DFT results

HfZrSnGeO8 (Pmmm, orthorhombic); r2SCAN meta-GGA (remark: doubtful: it includes the strain energy of another functional's geometry); formation energy referenced to the Pmmm phases of HfSn2GeO8 and HfZr2GeO8 1.635 meV/atom